Crystal  Symmetry  System  Theory  Remark  Result
cassiterite (SnO<sub>2</sub>)  -  pair made of a Ga dopant on a Sn site and a Sb dopant on a Sn site, charge 0, atom: Ga with 6 O at 1.99 to 2.08 Å, part of the defect  PBEsol ΔSCF on r²SCAN geometries  such values missed their lab check, which had only other elements  Ga 2p binding energy minus that of gallium substituting for tin in charge state -1 0.51 eV
low-density a-InGaZnO<sub>4</sub> (ρ = 5.24 g/cm³)  -  Ga atom (neighbours O at 1.82, 1.87, 1.88 and 1.89 Å; nearest metal Zn at 3.10 Å; 2.37 Å from the defect) at interstitial H (charge +1; as a hydroxyl; nearest metals Ga at 2.4 Å, Zn at 2.5 Å, Ga at 2.7 Å, Ga at 3.4 Å and Zn at 3.5 Å)  r²SCAN ΔSCF  not checked against measurements; a learned potential made the glass; without the cell's charged background, about 0.2 eV higher per unit of positive charge  E<sub>B</sub>(Ga 2p) − ⟨E<sub>B</sub>(Ga 2p, defect-free film)⟩ 0.25 eV
a-Ga<sub>2</sub>O<sub>3</sub>  -  Ga atom (neighbours O at 1.86, 1.87, 1.95 and 2.17 Å; H at 1.57 Å; nearest metal Ga at 2.85 Å; 1.58 Å from the defect) at interstitial H (charge -1; as H on metal; nearest metals Ga at 1.6 Å, Ga at 2.8 Å, Ga at 2.9 Å, Ga at 3.0 Å and Ga at 3.2 Å)  LAK ΔSCF on r²SCAN geometries  not checked against measurements; a learned potential made the glass; usually not the lowest form at this charge; without the cell's charged background, about 0.2 eV higher per unit of positive charge  E<sub>B</sub>(Ga 2p) − ⟨E<sub>B</sub>(Ga 2p, defect-free film)⟩ -0.61 eV
amorphous Ga-Zn oxide (Ga:Zn = 5:1)  -  Ga atom (with a share of the trapped electrons; neighbours O at 1.88, 1.92 and 1.94 Å; nearest metal Ga at 2.41 Å; 3.23 Å from the defect) at interstitial H (charge -1; as a hydroxyl; nearest metals Ga at 2.3 Å, Ga at 2.4 Å, Ga at 2.4 Å, Ga at 2.9 Å and Ga at 3.0 Å)  HSE06 ΔSCF on r²SCAN geometries  not checked against measurements; a learned potential made the glass; metals trap two of the electrons, and in HSE06 such forms are almost never as stable as charge +1; without the cell's charged background, about 0.2 eV higher per unit of positive charge  E<sub>B</sub>(Ga 2p) − ⟨E<sub>B</sub>(Ga 2p, defect-free film)⟩ -0.64 eV
hexagonal GaN  -  pair made of a S dopant on a N site and a native N interstitial, charge 0, atom: Ga with 3 N at 1.91 to 1.92 Å and 1 S at 2.16 Å, 2.2 Å from the defect  r²SCAN ΔSCF  such values missed their lab check, which had only other elements  binding-energy shift of the Ga 2p photoemission peak from its position in the defect-free material 0.15 eV; Ga 2p initial-state CLS vs. defect-free bulk 0.37 eV; final-state contribution to the Ga 2p core-level shift relative to the perfect crystal -0.22 eV
amorphous multicomponent oxide with In, Ga and Zn cations in a mole ratio of 1:1:4  -  Ga atom (neighbours O at 1.84, 1.88 and 1.93 Å; H at 1.59 Å; nearest metal Zn at 3.02 Å; 1.59 Å from the defect) at interstitial H (charge -1; as H on metal; nearest metals Ga at 1.6 Å, In at 2.2 Å, Zn at 2.5 Å, In at 3.4 Å and Ga at 3.5 Å)  HSE06 ΔSCF on r²SCAN geometries  not checked against measurements; a learned potential made the glass; usually not the lowest form at this charge; includes a lasting rearrangement of the glass; without the cell's charged background, about 0.2 eV higher per unit of positive charge  E<sub>B</sub>(Ga 2p) − ⟨E<sub>B</sub>(Ga 2p, defect-free film)⟩ 0.35 eV
amorphous multicomponent oxide with In, Ga and Zn cations in a mole ratio of 2:1:2  -  Ga atom (with a share of the trapped electrons; neighbours O at 1.87, 1.92 and 2.12 Å; nearest metal In at 2.72 Å; 1.56 Å from the defect) at an O vacancy holding one H (charge -1; as H on metal; the missing O was bonded to 3 In and 1 Ga; nearest metals Ga at 1.6 Å, In at 2.2 Å, In at 2.4 Å, In at 2.5 Å and Ga at 3.4 Å)  HSE06 ΔSCF on r²SCAN geometries  not checked against measurements; a learned potential made the glass; it may ionize in a larger cell; metals trap two of the electrons, and in HSE06 such forms are almost never as stable as charge +1; includes a lasting rearrangement of the glass; without the cell's charged background, about 0.2 eV higher per unit of positive charge  E<sub>B</sub>(Ga 2p) − ⟨E<sub>B</sub>(Ga 2p, defect-free film)⟩ -0.41 eV
amorphous gallium-zinc oxide (2:1 Ga:Zn)  -  Ga atom (with a share of the trapped electrons; neighbours O at 1.88, 1.92 and 1.93 Å; nearest metal Ga at 2.57 Å; 1.58 Å from the defect) at an O vacancy (charge 0; the missing O was bonded to 3 Ga; nearest metals Ga at 1.6 Å, Ga at 1.7 Å, Ga at 2.4 Å, Ga at 2.8 Å and Zn at 3.1 Å)  HSE06 ΔSCF on r²SCAN geometries  not checked against measurements; a learned potential made the glass; includes a lasting rearrangement of the glass  E<sub>B</sub>(Ga 2p) − ⟨E<sub>B</sub>(Ga 2p, defect-free film)⟩ -1.27 eV
amorphous In-Ga-Zn oxide (In:Ga:Zn = 2:3:1)  -  Ga atom (with a share of the trapped electrons; neighbours O at 1.92, 1.92, 1.96 and 2.02 Å; nearest metal Ga at 2.65 Å; 2.22 Å from the defect) at an O vacancy holding one H (charge -1; as H on metal; the missing O was bonded to 1 In and 2 Ga; nearest metals Ga at 2.0 Å, In at 2.1 Å, Ga at 2.2 Å, Ga at 2.6 Å and Ga at 3.4 Å)  HSE06 ΔSCF on r²SCAN geometries  not checked against measurements; a learned potential made the glass; it may ionize in a larger cell; metals trap two of the electrons, and in HSE06 such forms are almost never as stable as charge +1; without the cell's charged background, about 0.2 eV higher per unit of positive charge  E<sub>B</sub>(Ga 2p) − ⟨E<sub>B</sub>(Ga 2p, defect-free film)⟩ -1.06 eV
amorphous In-Ga oxide (In:Ga = 1:5)  -  Ga atom (neighbours O at 1.92, 1.98, 1.99 and 2.02 Å; H at 1.61 Å; nearest metal Ga at 2.90 Å; 1.61 Å from the defect) at an O vacancy holding one H (charge -1; as H on metal; the missing O was bonded to 3 Ga; nearest metals Ga at 1.9 Å, Ga at 2.0 Å, Ga at 2.6 Å, Ga at 3.2 Å and Ga at 3.4 Å)  r²SCAN ΔSCF  not checked against measurements; a learned potential made the glass; metals trap two of the electrons, and in HSE06 such forms are almost never as stable as charge +1; without the cell's charged background, about 0.2 eV higher per unit of positive charge  E<sub>B</sub>(Ga 2p) − ⟨E<sub>B</sub>(Ga 2p, defect-free film)⟩ -0.29 eV
commensurately strained Al<sub>0.25</sub>Ga<sub>0.75</sub>N on (0001) GaN  -  Ga atom (bonded to 4 N at 1.95 to 1.97 Å; 3.4 Å from the defect's centre; 6.1 Å into the Al0.25Ga0.75N from the interface at the N face (000-1) of GaN) at interstitial H (charge +1; 4.9 Å into the Al0.25Ga0.75N from the interface at the N face (000-1) of GaN) in a stack  PBEsol ΔSCF on HSE06 geometries  atoms' shifts narrowly missed their lab check; one small model of the interface; the alloy is an ordered stand-in  defect-induced shift in the Ga 2p binding energy of the same atom 0.33 eV; Ga 2p initial-state shift referenced to the same atom without the defect 0.33 eV; final-state term of ΔE<sub>B</sub>(Ga 2p) relative to the same atom in the defect-free model 0.00 eV
amorphous In-Ga-Zn oxide (In:Ga:Zn = 2:2:1)  -  Ga atom (neighbours O at 1.84, 1.88, 1.93, 2.01 and 2.11 Å; nearest metal Zn at 3.02 Å), defect-free, quenched sample 5  r²SCAN ΔSCF  not checked against measurements; a learned potential made the glass  E<sub>B</sub>(Ga 2p) − ⟨E<sub>B</sub>(Ga 2p, defect-free film)⟩ -0.38 eV
CuAu-I ordered InGaAs2  P-4m2  Zn on Ga's site, In and Ga in alternate (001) planes (the real alloy is mostly random), charge -1, atom: Ga with 4 As at 2.44 to 2.49 Å, 4.2 Å from the defect  PBEsol ΔSCF on r²SCAN geometries  such values missed their lab check, which had only other elements; one k-point can split like atoms by about 0.3 eV  binding-energy shift of the Ga 2p photoemission peak from its position in the defect-free material -0.25 eV
amorphous In-Ga oxide (In:Ga = 1:1)  -  Ga atom (neighbours O at 1.89, 1.90, 1.92 and 2.05 Å; H at 1.71 Å; nearest metal Ga at 3.09 Å; 1.71 Å from the defect) at interstitial H (charge -1; as H on metal; nearest metals Ga at 1.7 Å, In at 2.0 Å, Ga at 3.3 Å, In at 3.3 Å and In at 3.4 Å)  HSE06 ΔSCF on r²SCAN geometries  not checked against measurements; a learned potential made the glass; usually not the lowest form at this charge; without the cell's charged background, about 0.2 eV higher per unit of positive charge  E<sub>B</sub>(Ga 2p) − ⟨E<sub>B</sub>(Ga 2p, defect-free film)⟩ -0.07 eV
amorphous multicomponent oxide with In, Ga and Zn cations in a mole ratio of 1:3:6  -  Ga atom (neighbours O at 1.81, 1.84 and 1.85 Å; H at 1.73 Å; nearest metal Zn at 2.95 Å; 1.73 Å from the defect) at an O vacancy holding two H (charge +2; as one H on metal and a hydroxyl; the missing O was bonded to 1 In, 1 Ga and 2 Zn; nearest metals Ga at 1.9 Å, Zn at 2.0 Å, Zn at 2.2 Å, In at 3.1 Å and Ga at 3.5 Å)  r²SCAN ΔSCF  not checked against measurements; a learned potential made the glass; without the cell's charged background, about 0.2 eV higher per unit of positive charge  E<sub>B</sub>(Ga 2p) − ⟨E<sub>B</sub>(Ga 2p, defect-free film)⟩ 0.41 eV
amorphous gallium-zinc oxide (1:2 Ga:Zn)  -  Ga atom (with a share of the trapped electrons; neighbours O at 1.88, 1.90 and 1.97 Å; nearest metal Zn at 2.39 Å; 3.44 Å from the defect) at an O vacancy holding one H (charge -1; as H on metal; the missing O was bonded to 2 Ga and 2 Zn; nearest metals Ga at 1.8 Å, Zn at 2.6 Å, Zn at 2.8 Å, Zn at 3.3 Å and Zn at 3.4 Å)  r²SCAN ΔSCF  not checked against measurements; a learned potential made the glass; metals trap two of the electrons, and in HSE06 such forms are almost never as stable as charge +1; includes a lasting rearrangement of the glass; without the cell's charged background, about 0.2 eV higher per unit of positive charge  E<sub>B</sub>(Ga 2p) − ⟨E<sub>B</sub>(Ga 2p, defect-free film)⟩ -0.72 eV